PBE+U gives Ca3FeO4F [I4/mcm] a lattice constant a of 6.452 Å and a lattice constant c of 11.21 Å.
DFT (PBE) gives InGa3Al2N6 [Cm, #8] ((001) in-plane biaxial strain of +0.5%) a lattice constant a of 12.03 Å, a lattice constant b of 3.256 Å, a lattice constant c of 7.688 Å, a density of 5.278 g/cm³, a mean distance to the nearest neighbour of 1.948 Å and a shortest distance from In to its first shell of neighbours of 2.107 Å.